DFT results

Within DFT-r2SCAN, the (100) surface of CaPd5Ge2 in I4/mmm is found to have an adsorption energy of whole H2S in r2SCAN of -0.66 eV.

NdNiAl4 (010) in Cmcm was studied in DFT-r2SCAN, where its adsorption energy of whole H2S in r2SCAN equals -0.80 eV.